| compound | symmetry | method | polycrystalline transverse sound velocity [km s⁻¹] | Debye temperature Θ_D from the average sound velocity [K] | lab value |
|---|---|---|---|---|---|
| RuIr2Zn6Pd3 | Cmmm | PBEsol | 2.420 | 339.8 | - |
| monoclinic Sr₃Ca₃Ag₄Zn₂ | C2/m | PET-OMAD-S (machine-learned potential) | 1.934 | 216.0 | - |
| cubic Ca₅Mg₃Si₄ | P4̄3m | PBEsol | 3.642 | 405.1 | - |
| Zn2CdSe2Te | Cmc21 | PBEsol | 1.948 | 219.9 | - |
| orthorhombic KNa₂SbS₂Se₂ | Fmm2 | PBEsol | 1.825 | 202.6 | - |
| tetragonal Ba₄MgZn₃Ge₄ | I4̄2m | SevenNet-l3i5 (machine-learned potential) | 1.655 | 180.1 | - |
| In5GaP2Sb4 | Cm | PET-MAD-S 1.6 (machine-learned potential) | 2.103 | 223.5 | - |
| trigonal CrMoSi₄C₆ | P3m1 | PBEsol | 5.305 | 794.2 | - |
| monoclinic SrCaTi₂F₁₀ | C2 | SevenNet-0+D3(BJ) (machine-learned potential) | 2.666 | 355.3 | - |
| triclinic RbScC₂S₅O | P1 | PBEsol | 1.702 | 204.2 | - |
| orthorhombic Hf₆NbCr₂In₃ | Cmmm | MACE-MPA-0 (machine-learned potential) | 2.006 | 247.3 | - |
| monoclinic Cu₂AgAl₃O₆ | C2/m | PET-OMAD-S (machine-learned potential) | 3.567 | 547.2 | - |
| tetragonal CaWO₄ (calcium tungstate) | I4₁/amd | r2SCAN | 2.372 | 320.2 | CaWO4 (I41/a): Debye temperature = 246.5 K (from elastic constants extrapolated to 0 K, counting 2 ions (Ca, WO4) per formula unit); CaWO4 (tetragonal, I41/a): transverse speed of sound = 2.465 km/s (295 K, Hill average of single-crystal elastic constants) |
| orthorhombic Cd₂Mg₂STeSe₂ | Amm2 | PET-MAD-S 1.6 (machine-learned potential) | 1.942 | 213.4 | - |
| FeRu2Co3Ga6 | C2/m | PBEsol | 3.247 | 468.7 | - |
| Sn2Te2SeS | Pm | PBEsol | 1.259 | 138.6 | - |
| monoclinic Ca₄Cu₃AuGa₂ | Cm | PET-OMat-S (machine-learned potential) | 1.961 | 234.7 | - |
| monoclinic TaTiMo₁₀ | C2/m | MACE-MPA-0 (machine-learned potential) | 3.219 | 427.5 | - |
| trigonal Si₅Sn | P3m1 | HSE06 | 4.228 | 495.0 | - |
| tetragonal In₂Al₂AsSb₃ | P4̄m2 | r2SCAN | 2.396 | 254.6 | - |
| orthorhombic Mg₂AsN₃ | Cmc2₁ | PBEsol | 4.302 | 622.6 | - |
| Fe4Ag5 | I4/mmm | PBEsol | 2.144 | 293.8 | - |
| monoclinic CsKAs₂O₄ | C2 | PBEsol | 1.628 | 199.2 | - |
| B19 MoPt | - | r2SCAN | 3.061 | 410.5 | - |
| orthorhombic Pb₃ZnSeTe₃ | Amm2 | PBEsol | 1.481 | 156.0 | - |
| tetragonal NiPt₅Co₂ | I4/mmm | PET-OMat-S (machine-learned potential) | 2.303 | 317.5 | - |
| titanium dioxide(B) | - | r2SCAN | 4.287 | 627.4 | TiO2 (rutile, P42/mnm): transverse speed of sound = 5.04 km/s (isotropic polycrystalline average), Debye temperature = 740 K (298 K, calorimetric, heat capacity) |
| SrCa3Cl8 | Pm-3m | PBEsol | 2.268 | 259.4 | - |
| AuIn | C2/m | PBEsol | 0.919 | 111.1 | - |
| monoclinic In₆As₂SeS₃ | C2 | PBEsol | 2.291 | 270.2 | - |
| orthorhombic GaTaO₄ (gallium tantalate) | Cmmm | LDA | 3.590 | 542.8 | - |
| monoclinic Y₄AlGaSi₄ | C2/m | PET-OMAD-S (machine-learned potential) | 3.346 | 408.2 | - |